Calculated properties

With DFT (r2SCAN), we obtain for orthorhombic Cs$_{3}$LiSn$_{4}$ (space group Cmcm) a formation energy per atom of -0.36 eV per atom.
Calculations on AlPO4 (space group I-4) with DFT (r2SCAN) yield a theoretical bandgap energy of 6.31 eV. Measurements on AlPO4 (phase not stated) find an optical gap of 8.1 eV.
With DFT (r2SCAN), we obtain for monoclinic AgScHf$_{2}$O$_{6}$ (space group C2/m) a mass per unit volume of 6.21 g/cm3, a signed distance to the hull of all other phases (positive above) of 188 meV atom⁻¹ and an E$_{coh}$ of 6.76 eV per atom.
With r2SCAN+rVV10, we obtain for triclinic VSi$_{2}$O$_{6}$ (space group P-1) a formation energy per atom of -2.90 eV per atom.